[r2SCAN+rVV10] CuGeAsTe in Pmn21: atomic volume = 24.0 Å^3/atom